{"compound": "orthorhombic Y2ZnS4", "space_group": "Pnma, orthorhombic", "system": "point defect V_Zn (q = 0)", "method": "r2SCAN meta-GGA", "total magnetic moment difference (cell with one vacancy minus perfect cell) [μB]": 0.00}
{"compound": "orthorhombic Y3Pt2Zn3", "space_group": "Cmcm, orthorhombic", "system": "point defect V_Zn (q = 0)", "method": "r2SCAN meta-GGA", "total magnetic moment difference (cell with one vacancy minus perfect cell) [μB]": 0.00}
{"compound": "tetragonal Sr3Ru4O12", "space_group": "I4/mmm, tetragonal", "system": "point defect V_O (q = 0)", "method": "r2SCAN meta-GGA", "total magnetic moment difference (cell with one vacancy minus perfect cell) [μB]": -1.85}
{"compound": "trigonal Cd5Te4Se", "space_group": "P3m1, trigonal", "system": "point defect V_Se (q = 0)", "method": "r²SCAN+rVV10", "total magnetic moment difference (cell with one vacancy minus perfect cell) [μB]": 0.00}
{"compound": "tetradymite-type Sb2Te2Se", "system": "point defect V_Se (q = 0)", "method": "r²SCAN+rVV10", "total magnetic moment difference (cell with one vacancy minus perfect cell) [μB]": 0.00}
{"compound": "monoclinic Ca2Au9Zn3", "space_group": "C2/c, monoclinic", "system": "point defect V_Zn (q = 0)", "method": "r2SCAN meta-GGA", "total magnetic moment difference (cell with one vacancy minus perfect cell) [μB]": 0.00}
{"compound": "rhombohedral Mn3TeO6", "space_group": "R-3, rhombohedral", "system": "point defect V_Mn (q = 0)", "method": "r²SCAN+U", "total magnetic moment difference (cell with one vacancy minus perfect cell) [μB]": 3}
{"compound": "tetragonal Cu2InBSe4", "space_group": "I-4, tetragonal", "system": "point defect V_Se (q = 0)", "method": "r2SCAN meta-GGA", "total magnetic moment difference (cell with one vacancy minus perfect cell) [μB]": 0.00}